DFT results

Q: What does DFT (r2SCAN) give for rubidium magnesium oxide (Rb2MgO2) (Ibam)?
A: The lowest zone-center optical phonon frequency (negative if imaginary) is 51.90 cm-1, the ⟨ε_∞⟩ is 2.937 and the n_∞ (orientational average) is 1.714.

Q: What does MACE-MPA-0 (machine-learned potential) give for AsGa2InSb2 (P3m1)?
A: The average volume per atom is 30 Å3/atom.